formula & space group & system & functional & remark & result \\
\hline
hexagonal Bi1 Na3 Sb2 Sr3 & P$\bar{6}$2m & - & DFT-PBEsol & - & lowest optical phonon frequency at Γ (imaginary shown as negative) 64.09 cm⁻¹ \\
tetragonal Ge2 Mg1 Ru2 & I4/mmm & substitutional manganese on the ruthenium site (Mn$_\text{Ru}$), 1 in 10 & r2SCAN+rVV10 & doubtful: it includes the strain energy of another functional's geometry & ΔE$_{sub}$ 0.4 eV \\
orthorhombic Se5 Ta1 V1 & Pmn2$_{1}$ & - & r2SCAN+rVV10 & doubtful: it includes the strain energy of another functional's geometry & ΔE$_{f}$ -0.5 eV atom⁻¹ \\
tetragonal ordered LaP$_{0.5}$As$_{0.5}$ & P4/mmm & - & DFT-PBEsol & - & lowest optical phonon frequency at Γ (imaginary shown as negative) 83.71 cm⁻¹ \\
monoclinic Ge2 Mo1 O6 & C2/c & - & DFT-PBEsol & - & magnetic moment per atom 0.2 μ_B/atom \\
β-tungsten disilicide & - & substitutional titanium on the silicon site (Ti$_\text{Si}$), 1 in 18 & SevenNet-l3i5+D3(BJ) (machine-learned potential) & - & ΔE$_{sub}$ -0.8 eV \\
orthorhombic strontium zinc oxide (SrZnO$_{2}$) & Pnma & (010) facet, 5.0 Å film & DFT-HSE06 & - & mean nearest-neighbor separation 1.998 Å; slab thickness between the outermost nuclei 3.391 Å; min. internuclear distance 1.815 Å \\
BaMgTe2O7 & Ama2 & Se substituting for O (site 1 of 5), 1 in 28 & DFT-PBEsol & doubtful: the cell isn't fully relaxed & ΔE$_{sub}$ 2.8 eV \\
V4InC2Sb & P-6m2 & (11-20) surface, 7.7 Å film & DFT-PBEsol & - & electron work function 4.1 eV \\
NbVP & P31m & Mn substituting for V, 1 in 9 & DFT-r2SCAN & - & ΔE$_{sub}$ 0.7 eV \\
In1 Rh2 Ta2 & - & (001) surface slab, about 8 Å thick (on the ordered crystal's own axes) & rVV10 & - & electronic density of states near the Fermi level (within about 0.2 eV) 1.245 states/eV per atom \\
trigonal ordered LiBa$_{0.5}$Ca$_{0.5}$P & P$\bar{3}$m1 & substitutional strontium on the barium site (Sr$_\text{Ba}$), 1 in 4 & rSCAN & doubtful: it includes the strain energy of another functional's geometry & ΔE$_{sub}$ 0.0 eV \\
Pt2Al & Pnma & (100) surface, 8.1 Å film & MEAM (force field) & - & specific surface energy 1.9 J m⁻² \\
(110)-oriented thortveitite-type calcium pyroarsenate surface & C2/m & 11.1 Å film & HISS & doubtful: the cells may differ in a second way, such as a distortion that only some of them made, so their differences needn't come from the stated change & E$_{vac}$ − E$_{VBM}$ 8.5 eV \\
monoclinic S4 Se2 Sn2 Ta1 & C2/m & free-standing 2D crystal, 1 layer & DFT (LDA) & - & electron work function 5.6 eV \\
(001)-oriented monoclinic C3 Nb2 Zr2 surface & C2/m & 16.0 Å film & DFT-r2SCAN & - & specific surface energy 2.3 J m⁻² \\